Calculations on AsCsK$_{2}$(111) [#225] with r2SCAN+rVV10 yield an ionization energy of 1.8 eV.

Calculations on β-nickel(II) hydroxide with r2SCAN+U+rVV10 yield an energy of formation of -1.2 eV/atom. In the lab, it shows a formation enthalpy of -128.6 kcal/mol (C6 type, 298 K).

With HSE06, we obtain for AlAsSeZn [#156] (temperature: 300, grain: 20) a lattice thermal conductivity in its best direction at 300 K by the Boltzmann equation in HSE06 of 19.21 W/(m K), a mean lattice thermal conductivity with one isotope of each element at 300 K by the Boltzmann equation in HSE06 of 19.22 W/(m K), a share of the heat-carrying phonons' scattering that is by four-phonon collisions at 300 K by the Boltzmann equation in HSE06 of 12.5 %, a free path beyond which half of the heat is carried at 300 K by the Boltzmann equation in HSE06 of 120.3 nm, a lattice thermal conductivity along a at 300 K by the Boltzmann equation in HSE06 of 19.21 W/(m K) and a lattice thermal conductivity along b at 300 K by the Boltzmann equation in HSE06 of 19.21 W/(m K).

With PBE0, we obtain for B$_{2}$KNbO$_{6}$ [#31] an energy of formation of -2.6 eV/atom.

With r2SCAN, we obtain for GaIn$_{3}$K$_{4}$P$_{4}$ [#6] a volume of 28 Å³/atom.

With r2SCAN, we obtain for scandium zirconate [#2] a bulk modulus of 193 GPa.

With r2SCAN+rVV10, we obtain for Na$_{3}$OS$_{3}$V [#160] a bulk modulus of 30 GPa.

With the Bethe-Salpeter equation for an X-ray absorption spectrum (on r2SCAN's bands), we obtain for Ca$_{4}$F$_{6}$O$_{2}$ [#65] a cross-section at the first peak of the O K edge by the Bethe-Salpeter equation of 5.42 Mb.

With r2SCAN+U, we obtain for chromium orthovanadate [#30] a largest atomic moment of 2.37 μB, a magnetisation of 0.60 T and a lead of parallel spins over the best other order of 11 meV per magnetic atom. In experiments on CrVO4 (Cmcm), the ordered moment is 2.1 μB (for Cr, 4.2 K).

With r2SCAN+rVV10, we obtain for NiSc$_{2}$Tc(110) [#225] (NSP calculation) a work function of 4.1 eV.

Calculations on Ge$_{3}$MnO$_{8}$ [#65] (temperature: 300, mass of: Mn, mass: 47.9) with Boltzmann equation in r2SCAN, with Mn's mass set to 47.9 (remark: without scattering by spins) yield a mean lattice thermal conductivity at 300 K by the Boltzmann equation in r2SCAN, with one element's mass changed of 38.75 W/(m K), a lattice thermal conductivity in its best direction at 300 K by the Boltzmann equation in r2SCAN, with one element's mass changed of 49.27 W/(m K), a lattice thermal conductivity in its worst direction at 300 K by the Boltzmann equation in r2SCAN, with one element's mass changed of 31.70 W/(m K), a ratio of the best direction's lattice thermal conductivity to the worst's at 300 K by the Boltzmann equation in r2SCAN, with one element's mass changed of 1.55, a mean lattice thermal conductivity with one isotope of each element at 300 K by the Boltzmann equation in r2SCAN, with one element's mass changed of 40.44 W/(m K) and a lattice thermal conductivity along a at 300 K by the Boltzmann equation in r2SCAN, with one element's mass changed of 35.28 W/(m K).

With r2SCAN+rVV10, we obtain for Ge$_{3}$Ir$_{2}$S$_{3}$ [#148] a bulk modulus of 133 GPa.

With r2SCAN+rVV10, we obtain for P$_{2}$S$_{6}$Sn [#9] a volume of 24 Å³/atom.

With r2SCAN, we obtain for AlB$_{4}$Mg [#191] an energy of formation of -0.2 eV/atom.

With r2SCAN, we obtain for actinium(III) oxide [#12] (temperature: 300) a lattice thermal conductivity along c at 300 K by the Boltzmann equation in r2SCAN of 1.56 W/(m K).

With r2SCAN, for the best-conducting or the mean polarisation, we obtain for Rb3C6F2 [P-3m1] an energy of the lowest plasmon for the best-conducting or the mean polarisation of 2.33 eV.

With r2SCAN+U, we obtain for FeKMn$_{2}$O$_{6}$ [#162] a bulk modulus of 63 GPa.

With r2SCAN, we obtain for BiO$_{3}$Rb [#201] a density of 6.45 g/cm³, an energy above competing phases of -55 meV/atom and a cohesive energy of 3.57 eV/atom.

With r2SCAN, we obtain for ScSe$_{2}$Tb [#227] an energy of formation of -1.9 eV/atom.

Calculations on MoNbSb$_{2}$Te$_{5}$Ti [#8] with r2SCAN+rVV10 yield a density of 7.96 g/cm³.

Calculations on Ba$_{2}$Bi$_{2}$O$_{7}$ [#74] (temperature: 300) with Boltzmann equation in PET-MAD, on a structure that the potential relaxed and DFT didn't yield a share of the lattice thermal conductivity that is tunnelling between modes at 300 K by the Boltzmann equation in a learned potential of 12.97 %, a share of the heat-carrying phonons' scattering that is by four-phonon collisions at 300 K by the Boltzmann equation in a learned potential of 6.6 %, a free path beyond which half of the heat is carried at 300 K by the Boltzmann equation in a learned potential of 40.6 nm, a lattice thermal conductivity along a at 300 K by the Boltzmann equation in a learned potential of 3.53 W/(m K), a lattice thermal conductivity along b at 300 K by the Boltzmann equation in a learned potential of 3.48 W/(m K) and a lattice thermal conductivity along c at 300 K by the Boltzmann equation in a learned potential of 2.58 W/(m K).

With r2SCAN, we obtain for Ca$_{2}$CuH$_{6}$Ni [#225] a density of 3.88 g/cm³, an energy above competing phases of 48 meV/atom and a states at Fermi level of 0.13 per eV per atom.

With r2SCAN, we obtain for AlSi3O3N3 [Amm2] an energy of formation of -2.1 eV/atom.

Calculations on Al2SeO6 [P-31m] with r2SCAN yield a density of 4.95 g/cm³, an energy above competing phases of 228 meV/atom and a cohesive energy of 4.86 eV/atom.

With r2SCAN, we obtain for Bi$_{2}$CaMg$_{4}$Sn(104) [#38] a surface energy of 0.4 J/m2.

Calculations on indium tellurate [#149] with r2SCAN yield a lattice thermal conductivity along a at 300 K by the Boltzmann equation in r2SCAN of 11.22 W/(m K), a lattice thermal conductivity along b at 300 K by the Boltzmann equation in r2SCAN of 11.22 W/(m K), a lattice thermal conductivity along c at 300 K by the Boltzmann equation in r2SCAN of 10.43 W/(m K), a free path beyond which half of the heat is carried at 300 K by the Boltzmann equation in r2SCAN of 73.0 nm, a mean lattice thermal conductivity with one isotope of each element at 300 K by the Boltzmann equation in r2SCAN of 11.02 W/(m K) and a share of the heat-carrying phonons' scattering that is by four-phonon collisions at 300 K by the Boltzmann equation in r2SCAN of 4.2 %.

Calculations on cadmium tin phosphide [#115] with HSE06 yield a calculated least direct gap of 0.71 eV, a calculated band gap with spin-orbit coupling of 0.69 eV, a density of 4.79 g/cm³ and an energy above competing phases of 25 meV/atom. When CdSnP2 (chalcopyrite, I-42d) is measured, the band gap is 1.16 eV (300 K, direct, undoped), the band gap is 1.17 eV (298 K, direct) and the density is 4.86 g/cm³ (from lattice constants).

With r2SCAN+rVV10, we obtain for As$_{6}$KRbSi$_{6}$ [#8] a volume of 26 Å³/atom.

Calculations on B$_{2}$O$_{6}$UV [#148] (temperature: 300, grain: 50, mass of: U, mass: 175.0) with Boltzmann equation in PET-OMat, on a structure that the potential relaxed and DFT didn't, with U's mass set to 175 yield a mean lattice thermal conductivity at 300 K by the Boltzmann equation in a learned potential, with one element's mass changed of 8.94 W/(m K), a lattice thermal conductivity in its best direction at 300 K by the Boltzmann equation in a learned potential, with one element's mass changed of 9.01 W/(m K), a lattice thermal conductivity in its worst direction at 300 K by the Boltzmann equation in a learned potential, with one element's mass changed of 8.81 W/(m K), a ratio of the best direction's lattice thermal conductivity to the worst's at 300 K by the Boltzmann equation in a learned potential, with one element's mass changed of 1.02, a mean lattice thermal conductivity with one isotope of each element at 300 K by the Boltzmann equation in a learned potential, with one element's mass changed of 8.99 W/(m K) and a mean width of the phonons, as a share of their frequency, at 300 K by the Boltzmann equation in a learned potential, with one element's mass changed of 1.80 %.

With a symmetry test for polarity (on r2SCAN+U's structure), we obtain for Cu$_{3}$Mo$_{2}$O$_{9}$ [#2] an ideal switching field of 0 MV/cm.

With DD-r2SCANH, we obtain for B4 magnesium sulphide an excess of the least direct gap over the band gap by DD-r2SCANH of 0.00 eV.

Calculations on AsRhSe [#29] with r2SCAN+rVV10 with the gap of HSE06, with independent particles yield a film's extinction coefficient k at 365 nm of 3.09 and a film's refractive index n at 365 nm of 3.94.